Simulation summary

HgZn3Se3S (space group R3m) by HSE06 -> calculated smallest direct gap 1.73 eV, calculated band gap with SOC 1.60 eV
BaMnTaO5 (space group P-1) by r²SCAN+U -> calculated smallest direct gap 1.41 eV
chalcopyrite magnesium silicon phosphide by r²SCANh -> calculated smallest direct gap 2.08 eV, mass per unit volume 2.29 g cm⁻³, formation energy with respect to competing phases -78 meV per atom [observed: band gap 2.03 eV (chalcopyrite), density 2.29 g/cm³ (chalcopyrite, from lattice constants)]
titanium technetium oxide Ti$_{2}$TcO$_{6}$ (space group P2$_{1}$/c, #14) by r2SCAN -> calculated smallest direct gap 1.42 eV